Simulation summary

With r²SCAN+rVV10 shifted to the HSE06 gap, we obtain for Bi2CuPaS6 (#146) a real part of the refractive index at 589 nm with the electric field perpendicular to c of 3.60 and an index of refraction for c-polarized light (589 nm) of 3.32. With r²SCAN, we obtain for AgGeF5 (#15) an electric field gradient V_zz at Ag of -3.22 ×10²¹ V/m², an Ag-site field-gradient asymmetry parameter of 0.18, an electric field gradient V_zz at Ge of 15.0 ×10²¹ V/m², a Ge-site field-gradient asymmetry parameter of 0.20, an absolute value of the nuclear quadrupole coupling constant of germanium of 70.9 MHz and a highest Ge NQR frequency of 11.8 MHz. Calculations on MoAl4 (#8) with r²SCAN yield a K_0 of 120 GPa. Calculations on C14H11EuN2O11 (#2) with r²SCAN+rVV10 yield a logarithmic volume derivative of the magnetic moment of -0.03 and a bulk modulus B of 25.4 GPa.